Calculated properties

| Compound | Space group | System | Theory | Remark | Formation energy [eV] |
|---|---|---|---|---|---|
| ordered Ta0.125Nb0.875As0.25P0.75 | Cm | neutral Nb monovacancy (V_Nb) (site 2 of 7), 32 atoms per supercell, pure elements as reference | r2SCAN+SOC | doubtful: it includes the strain energy of another functional's geometry | 4.45 |
| Sn2Si4C3Ge3 | Pm | neutral Ge monovacancy (V_Ge) (site 2 of 3), 24 atoms per supercell, pure elements as reference | r2SCAN+rVV10 | doubtful | 0.21 |
| MgAu6Zn5 | C2/m | neutral interstitial N atom (N_i), 24 atoms per supercell, pure elements as reference | PBEsol | - | 2.10 |
| Ga2Al3 | R-3m | neutral Al vacancy (next to 9 Al and 3 Ga), 65-atom cell, Al-rich | r²SCAN | doubtful | 0.43 |
| Mg4SnSb | P4/mmm | neutral interstitial C atom (C_i), 48 atoms per supercell, pure elements as reference | MACE-MPA-0 (machine-learned potential) | - | 1.68 |
| Mg2Cd3HgTe6 | P3m1 | neutral Mg monovacancy (V_Mg) (site 2 of 2), 36 atoms per supercell, pure elements as reference | r2SCAN+D3(BJ)-ATM | - | 4.15 |
| Ti5NbIr6 | Immm | neutral interstitial N atom (N_i), 24 atoms per supercell, pure elements as reference | r2SCAN+SOC | doubtful: it includes the strain energy of another functional's geometry | -1.19 |
| SrAuSbSe3 | P21/m | neutral Au vacancy, 24-atom cell, from the pure elements | HSE06 | doubtful: it includes the strain energy of another functional's geometry | 0.38 |
| TiTaCr4 | F-43m | neutral Cr monovacancy (V_Cr), 24 atoms per supercell, pure elements as reference | PBEsol | - | 3.26 |
| RuCo2Ni | P4/mmm | neutral interstitial O atom (O_i), 32 atoms per supercell, pure elements as reference | r²SCAN | - | -0.26 |
| SrZnB2O5 | C2 | neutral Ar interstitial, 27-atom cell, from the pure elements | PBEsol | - | 2.73 |
| FeNiAs | P31m | neutral Fe monovacancy (V_Fe), 27 atoms per supercell, pure elements as reference | SevenNet-l3i5 (machine-learned potential) | not the ground state | -0.42 |
| Sc4Pt3Ag | R-3m | neutral interstitial H atom (H_i), 32 atoms per supercell, pure elements as reference | PET-OMat-S (machine-learned potential) | - | -0.02 |
| MoCr2 | P6_3/mmc | neutral interstitial C atom (C_i), chromium-rich, 36 atoms/cell | LDA | doubtful: it includes the strain energy of another functional's geometry | -0.11 |
| BaPb2I6 | R-3m | neutral Ba monovacancy (V_Ba), 36 atoms per supercell, pure elements as reference | MACE-MPA-0+D3(BJ) (machine-learned potential) | - | 6.78 |
| ordered In0.5Al0.5As0.625Sb0.375 | Cm | neutral Al-on-As antisite (Al_As) (site 3 of 5), 32 atoms per supercell, pure elements as reference | vdW-DF-C09 | doubtful: it includes the strain energy of another functional's geometry | 1.71 |
| ZrTa2Ir9 | P4/mmm | neutral Ta monovacancy (V_Ta), 24 atoms per supercell, pure elements as reference | r2SCAN+SOC | - | 5.67 |
| HfSb2 | P4/nmm | neutral Hf monovacancy (V_Hf), antimony-rich, 24 atoms/cell | PET-OMat-S (machine-learned potential) | - | 1.28 |
| ordered ZnSe0.5Te0.5 | Cm | neutral Se monovacancy (V_Se) (site 1 of 3), 36 atoms per supercell, pure elements as reference | PBEsol | - | 3.38 |
| RuCu3Al6 | P3m1 | neutral Al monovacancy (V_Al) (site 3 of 6), 30 atoms per supercell, pure elements as reference | HSE06 | doubtful: it includes the strain energy of another functional's geometry | 2.80 |
| Zr8CN7 | P4/mmm | neutral N monovacancy (V_N) (site 3 of 4), 32 atoms per supercell, pure elements as reference | PBEsol | - | 3.62 |
| PtNi5Al6 | Cmmm | neutral Ni vacancy (site 3 of 3), 36-atom cell, from the pure elements | HSE06 | doubtful: it includes the strain energy of another functional's geometry | 0.96 |
| Zr2NiAl8 | P4/mmm | neutral Al vacancy (site 2 of 3), 33-atom cell, from the pure elements | r²SCAN | - | 1.30 |
| ordered Sc0.375In0.375Al0.25N | P3m1 | neutral In monovacancy (V_In), 32 atoms per supercell, pure elements as reference | r²SCAN | - | 6.04 |